formula & space group & case & functional & remark & result \\
\hline
4H-carborundum & - & germanium replacing silicon next to aluminum replacing silicon, 4H polytype, charge 0, spin 1/2, on the hexagonal site of Si and the hexagonal site of Si, about C1 symmetry, nucleus: Si with 4 C at 1.88 to 1.89 Å, 7.88 Å from the atom with the most spin & HSE06 hybrid DFT & probably depends on the cell's size & ∫(ρ↑ − ρ↓) dV over the atom's Voronoi cell 0.007 electrons; site-projected net spin of s character (PAW sphere) -0.002 electrons; PAW-sphere p spin population of the atom 0.004 electrons; d-orbital spin population in the atom's PAW sphere 0.006 electrons \\
monoclinic HfO2 & P21/c & Sc on Hf's site, charge +1, spin 1, about C1 symmetry, nucleus: Sc with 7 O at 2.11 to 2.21 Å, part of the defect, 2.16 Å from the atom with the most spin & r2SCAN on HSE06 geometries & a lower, rearranged state exists & ∫(ρ↑ − ρ↓) dV over the atom's Voronoi cell -0.019 electrons \\